DFT results

crystal, system, method, remark, result
adsorbed SiCl4 on Si-terminated NiSi2(111) carrying 5.2 pre-adsorbed Cl per nm², in-plane cell area 1.15 nm², rev-vdW-DF2, -, "Bader charge on the adsorbate (net) 0.01 e; work function change upon adsorption, ΔΦ -0.23 eV; ω_max of the adsorbate (harmonic) 595 cm⁻¹"
monoclinic hafnium(IV) oxide, "silicon atom occupying a hafnium lattice site paired with a scandium atom occupying a hafnium lattice site, global-minimum configuration found for each charge state", DD-r²SCAN, not checked against measurements, "relaxation volume in charge state -1 with the Fermi level at the valence band maximum 2.4 Å3; defect relaxation volume in charge state -1 at E_F = E_CBM 1.1 Å3; slope of defect formation energy vs. (001) biaxial tensile strain, charge state -1, Fermi level at VBM 62 meV/%; ∂E_form/∂ε for [100] uniaxial loading with free lateral relaxation, tensile strain positive, charge -1, Fermi energy at the VBM -102 meV/%"
Si(001)–HfSiO4 interface, O atom (bonded to 1 Si at 1.75 Å and 2 Hf at 2.09 to 2.17 Å; 1.9 Å from the defect's centre; 1.2 Å into the amorphous HfSiO4 from the interface) at an O vacancy (charge +2; 2.8 Å into the amorphous HfSiO4 from the interface) in a stack, HSE06 ΔSCF, atoms' shifts narrowly missed their lab check; one small model of the interface, change in the same atom's O 1s binding energy on introducing the defect 1.77 eV
a-InZnO (In:Zn = 1:3), "O atom (bonded to 1 In and 3 Zn; 3.20 Å from the defect) at an O vacancy holding one H (charge +1; as H on metal; the missing O was bonded to 4 Zn; nearest metals Zn at 1.9 Å, Zn at 2.0 Å, Zn at 2.1 Å, Zn at 2.7 Å and Zn at 3.4 Å)", HSE06 on r²SCAN geometries, such values missed their lab check; a learned potential made the glass, ¹⁷O QCC (C_Q) -1.81 MHz